Formula; Space group; Case; Functional; Remark; Result
α-quartz SiO2; No. 154; defect pair of Ge at the Si position and a K interstitial defect, q = +1; r2SCAN meta-GGA; -; "Bader charge of one O atom 3.2 Å from the defect center (higher value of the 2 types at that distance) -1.43 e; net atomic charge from Bader analysis for one O atom 3.4 Å from the center of the defect -1.63 e; net atomic charge from Bader analysis for one Si atom 3.7 Å from the center of the defect 3.26 e; net atomic charge from Bader analysis for one O atom 3.7 Å from the center of the defect -1.63 e; net atomic charge from Bader analysis for one Si atom 3.8 Å from the center of the defect 3.25 e; net atomic charge from Bader analysis for one O atom 4.2 Å from the center of the defect -1.63 e"
corundum (Al2O3); -; Ge at the Al position, charge -1, atom: O with 3 Al at 1.79 to 1.90 Å and 1 Ge at 2.08 Å, 2.1 Å from the defect; r2SCAN meta-GGA; -; "ground-state q_Bader(O) -1.61 e; defect-induced change in the Bader charge on oxygen 0.07 e"
hydrogen-passivated Si(110) surface with one H per outermost Si atom; -; "O atom (in ClMoO2; bonded to Mo; one of 2 alike) of the adsorbed product of the step Si-H* + MoO2Cl2 → Si-MoO2Cl* + HCl, coverage 0.80 × 10¹⁴ cm⁻²"; r²SCAN on r²SCAN+rVV10 geometries; the product may have lower forms; ground-state partial charge on O from Bader analysis -0.79 e
monoclinic HfO2; P21/c; Se on O's site, charge +2, on the O site with 3 Hf at 2.04 to 2.14 Å; r2SCAN meta-GGA; -; "average partial charge from Bader analysis of 2 oxygen atoms 2.9 Å away from the defect center -1.33 e; net atomic charge from Bader analysis for one O atom 3.0 Å from the center of the defect -1.35 e; net atomic charge from Bader analysis for one Hf atom 3.2 Å from the center of the defect 2.61 e; net atomic charge from Bader analysis for one O atom 3.3 Å from the center of the defect -1.35 e; average partial charge from Bader analysis of 2 oxygen atoms 3.4 Å away from the defect center -1.29 e; net atomic charge from Bader analysis for one O atom 3.8 Å from the center of the defect -1.34 e"
monoclinic ZrO2; -; Ti at the Zr position, q = 0; r2SCAN meta-GGA; -; "average partial charge from Bader analysis of 2 oxygen atoms 1.9 Å away from the defect center -1.23 e; net atomic charge from Bader analysis for one O atom 2.0 Å from the center of the defect -1.25 e; average partial charge from Bader analysis of 2 oxygen atoms 2.1 Å away from the defect center -1.33 e; average partial charge from Bader analysis of 2 oxygen atoms 2.3 Å away from the defect center -1.33 e; net atomic charge from Bader analysis for one Zr atom 3.3 Å from the center of the defect 2.66 e; average partial charge from Bader analysis of 2 zirconium atoms 3.4 Å away from the defect center 2.66 e"
InGaZnO4; No. 10; defect pair of Hf at the In position and Li at the Zn position, Ga/Zn row ordering, q = 0, In site with 6 In–O bonds of 2.17–2.23 Å; r2SCAN meta-GGA; -; "net atomic charge from Bader analysis for one O atom 3.2 Å from the center of the defect -1.33 e; net atomic charge from Bader analysis for one O atom 3.6 Å from the center of the defect -1.31 e; net atomic charge from Bader analysis for one O atom 3.8 Å from the center of the defect -1.31 e; net atomic charge from Bader analysis for one Ga atom 4.1 Å from the center of the defect 1.89 e; net atomic charge from Bader analysis for one O atom 4.2 Å from the center of the defect -1.30 e; net atomic charge from Bader analysis for one O atom 4.3 Å from the center of the defect -1.30 e"
ZrSiO4; I41/amd; vacancy of O next to a vacancy of O, charge 0; r2SCAN meta-GGA; the vacancy's electrons may be shared out unevenly; "average partial charge from Bader analysis of 4 oxygen atoms 3.8 Å away from the defect center -1.49 e; average partial charge from Bader analysis of 2 oxygen atoms 4.0 Å away from the defect center -1.49 e; average partial charge from Bader analysis of 2 silicon atoms 4.7 Å away from the defect center 3.18 e"